crystal; space group; expt.; method; electronic permittivity
V2O5; C2/m, monoclinic; V2O5 (Pmmn): electronic permittivity = 4; r2SCAN; 5.29